compound	space group	system	method	remark	result
tetragonal NbMoCr2C2	P4mm	-	PBEsol	-	elastic constant C33 514.3 GPa; elastic constant C44 133.9 GPa; Poisson's ratio (Hill average) 0.265; longitudinal speed of sound in a polycrystal 7.949 km/s; transverse speed of sound in a polycrystal 4.494 km/s; elastic Debye temperature 668.9 K
monoclinic PtSTe (001) surface	P2_1/m	thickness t = 13.4 Å	HSE06	doubtful: it includes the strain energy of another functional's geometry	surface energy 0.87 J/m2